formula & symmetry & system & functional & remark & result \\
\hline
tetragonal Fe$_{7}$MnN$_{2}$ & P4/mmm & - & RPBE & - & mean density of states in a window of roughly ±0.2 eV centred on E$_{F}$ 0.797 states/eV per atom; spin polarization ratio near the Fermi energy -58.96 %; max. atomic spin moment m$_{s}$ 3.616 μ_B \\
VBO3 & R-3c & on the lattice of CrBO3 & GGA-PBE & - & mean density of states in a window of roughly ±0.2 eV centred on E$_{F}$ 0.335 states/eV per atom; spin polarization ratio near the Fermi energy 100 %; max. atomic spin moment m$_{s}$ 2.171 μ_B \\
cubic Cr$_{3}$Te & Fm$\bar{3}$m & - & GGA-PBEsol & doubtful & mean density of states in a window of roughly ±0.2 eV centred on E$_{F}$ 1.154 states/eV per atom; average v$_{F}$ 2.442 10⁵ m/s; spin polarization ratio near the Fermi energy 53.35 %; max. atomic spin moment m$_{s}$ 1.692 μ_B \\
Pd4GeSi & P-6m2 & at 1.5 GPa & GGA-PBE & - & mean density of states in a window of roughly ±0.2 eV centred on E$_{F}$ 0.504 states/eV per atom \\
orthorhombic Cd$_{3}$PBi & Cmme & - & RPBE & doubtful & mean density of states in a window of roughly ±0.2 eV centred on E$_{F}$ 0.372 states/eV per atom \\
NbTaPdS$_{6}$ & - & ultrathin sheet, +1% in-plane biaxial strain & GGA-PBEsol & - & mean density of states in a window of roughly ±0.2 eV centred on E$_{F}$ 0.167 states/eV per atom; E(ε) − E(0) 1.975 meV/atom; mean in-plane stress (σ$_{xx}$ + σ$_{yy}$)/2 (negative in compression) 1.086 N/m \\
monoclinic Co$_{4}$NaKSe$_{4}$ & C2/m & -0.75% biaxial strain parallel to (001) & GGA-PBE & - & mean density of states in a window of roughly ±0.2 eV centred on E$_{F}$ 0.793 states/eV per atom; spin polarization ratio near the Fermi energy 29.22 %; max. atomic spin moment m$_{s}$ 0.926 μ_B; E(ε) − E(0) 0.663 meV/atom; average in-plane stress (σ$_{xx}$ + σ$_{yy}$)/2 (tensile > 0) -0.633 GPa \\
rhombohedral Zn$_{4}$CdAu$_{2}$Ir & R$\bar{3}$m & - & GGA-PBEsol & - & mean density of states in a window of roughly ±0.2 eV centred on E$_{F}$ 0.225 states/eV per atom \\
HfB & Fm-3m & on the lattice of HfC & GGA-PBEsol & - & mean density of states in a window of roughly ±0.2 eV centred on E$_{F}$ 0.477 states/eV per atom; average v$_{F}$ 7.405 10⁵ m/s; isotropically averaged Drude plasma energy 7.651 eV; product of resistivity and electron mean free path, averaged over directions 6.445 10⁻¹⁶ Ω m² \\
tetragonal In$_{2}$CuCo & P4/mmm & - & GGA-PBEsol & not the ground state & mean density of states in a window of roughly ±0.2 eV centred on E$_{F}$ 0.399 states/eV per atom; average v$_{F}$ 5.830 10⁵ m/s; spin polarization ratio near the Fermi energy -15.56 %; max. atomic spin moment m$_{s}$ 0.689 μ_B \\
trigonal MnZnTe$_{2}$ & P$\bar{3}$m1 & - & GGA-PBE & not the ground state & mean density of states in a window of roughly ±0.2 eV centred on E$_{F}$ 0.520 states/eV per atom; average v$_{F}$ 4.113 10⁵ m/s; spin polarization ratio near the Fermi energy 0.63 %; max. atomic spin moment m$_{s}$ 4.025 μ_B \\
orthorhombic Mo$_{3}$WNbTa$_{3}$ & Cmm2 & -0.5% biaxial strain parallel to (001) & AM05 & - & mean density of states in a window of roughly ±0.2 eV centred on E$_{F}$ 0.654 states/eV per atom; E(ε) − E(0) 0.971 meV/atom; average in-plane stress (σ$_{xx}$ + σ$_{yy}$)/2 (tensile > 0) -1.772 GPa \\
rhombohedral Zr$_{2}$Hf$_{2}$CN$_{2}$ & R3m & (0001)-plane biaxial strain: +1.5%, cell clamped out of plane & GGA-PBEsol & - & mean density of states in a window of roughly ±0.2 eV centred on E$_{F}$ 0.447 states/eV per atom; E(ε) − E(0) 8.766 meV/atom; average in-plane stress (σ$_{xx}$ + σ$_{yy}$)/2 (tensile > 0) 6.773 GPa \\
tetragonal Ga$_{3}$Nb & I4/mmm & - & GGA-PBE & - & mean density of states in a window of roughly ±0.2 eV centred on E$_{F}$ 0.163 states/eV per atom \\
orthorhombic CuPd$_{3}$ & Cmmm & +0.8% biaxial strain parallel to (001) & PW91 & - & mean density of states in a window of roughly ±0.2 eV centred on E$_{F}$ 1.088 states/eV per atom; average v$_{F}$ 3.393 10⁵ m/s \\
tetragonal Ti$_{2}$GeSi & P4/mmm & - & LDA & - & mean density of states in a window of roughly ±0.2 eV centred on E$_{F}$ 0.596 states/eV per atom; average v$_{F}$ 4.076 10⁵ m/s \\
cubic Ba & Fm$\bar{3}$m & - & GGA-PBE & - & mean density of states in a window of roughly ±0.2 eV centred on E$_{F}$ 1.678 states/eV per atom; average v$_{F}$ 2.381 10⁵ m/s; isotropically averaged Drude plasma energy 2.401 eV; product of resistivity and electron mean free path, averaged over directions 26.02 10⁻¹⁶ Ω m² \\
monoclinic NiPtTi$_{2}$Si$_{4}$ & Pm & - & r²SCAN & - & mean density of states in a window of roughly ±0.2 eV centred on E$_{F}$ 0.317 states/eV per atom \\
tetragonal PdCo$_{4}$Mn$_{5}$ & P4/mmm & - & revTPSS & - & mean density of states in a window of roughly ±0.2 eV centred on E$_{F}$ 0.664 states/eV per atom; spin polarization ratio near the Fermi energy 77.30 %; max. atomic spin moment m$_{s}$ 3.412 μ_B \\
Pt2CuAl & P4/mmm & +3% uniaxial strain along [110], other dimensions held & LDA & - & mean density of states in a window of roughly ±0.2 eV centred on E$_{F}$ 0.183 states/eV per atom; average v$_{F}$ 6.091 10⁵ m/s; E(ε) − E(0) 11.58 meV/atom \\
orthorhombic Sn$_{2}$Fe$_{3}$Mo$_{3}$ & Amm2 & uniaxial strain ε = +2.4% along [001] & AM05 & - & mean density of states in a window of roughly ±0.2 eV centred on E$_{F}$ 0.687 states/eV per atom; spin polarization ratio near the Fermi energy -3.30 %; max. atomic spin moment m$_{s}$ 2.296 μ_B \\
rock-salt ZrC & Fm$\bar{3}$m & - & revPBE & - & mean density of states in a window of roughly ±0.2 eV centred on E$_{F}$ 0.153 states/eV per atom; average v$_{F}$ 5.632 10⁵ m/s \\
hexagonal AlBe & P$\bar{6}$m2 & under 4 GPa pressure & r²SCAN & - & mean density of states in a window of roughly ±0.2 eV centred on E$_{F}$ 0.366 states/eV per atom; average v$_{F}$ 12.36 10⁵ m/s \\
trigonal Zn$_{2}$SrSb$_{2}$ & P$\bar{3}$m1 & under 1 GPa pressure & GGA-PBEsol & doubtful & mean density of states in a window of roughly ±0.2 eV centred on E$_{F}$ 0.044 states/eV per atom \\
triclinic Sn$_{3}$C$_{4}$Si$_{3}$ & P1 & - & r²SCAN+rVV10 & - & mean density of states in a window of roughly ±0.2 eV centred on E$_{F}$ 0.226 states/eV per atom \\
orthorhombic Mo$_{2}$WTa$_{2}$ & Fmmm & - & GGA-PBEsol & - & mean density of states in a window of roughly ±0.2 eV centred on E$_{F}$ 0.550 states/eV per atom \\
LiCaCu4 & Cmmm & +1.5% biaxial strain in the (100) plane, other dimensions held & GGA-PBEsol & - & mean density of states in a window of roughly ±0.2 eV centred on E$_{F}$ 0.401 states/eV per atom \\
TaMoSe$_{4}$ & - & ultrathin sheet, keeping the HfTaSe$_{4}$ lattice & GGA-PBEsol & - & mean density of states in a window of roughly ±0.2 eV centred on E$_{F}$ 0.631 states/eV per atom \\
Hf4N3 & I4/mmm & +1% biaxial strain in the (001) plane & r²SCAN & - & mean density of states in a window of roughly ±0.2 eV centred on E$_{F}$ 0.444 states/eV per atom; E(ε) − E(0) 3.913 meV/atom; average in-plane stress (σ$_{xx}$ + σ$_{yy}$)/2 (tensile > 0) 4.546 GPa \\
B2 AlSc & Pm$\bar{3}$m & (001)-plane biaxial strain: +2.4%, cell clamped out of plane & r²SCAN & - & mean density of states in a window of roughly ±0.2 eV centred on E$_{F}$ 0.412 states/eV per atom; average v$_{F}$ 4.992 10⁵ m/s; E(ε) − E(0) 10.96 meV/atom; average in-plane stress (σ$_{xx}$ + σ$_{yy}$)/2 (tensile > 0) 3.656 GPa \\
tetragonal CdBa$_{2}$TeS$_{6}$ & I4/m & under 4.5 GPa pressure & GGA-PBEsol & - & mean density of states in a window of roughly ±0.2 eV centred on E$_{F}$ 0.200 states/eV per atom \\
CaPt5 & P6/mmm & - & r²SCAN & - & mean density of states in a window of roughly ±0.2 eV centred on E$_{F}$ 0.537 states/eV per atom \\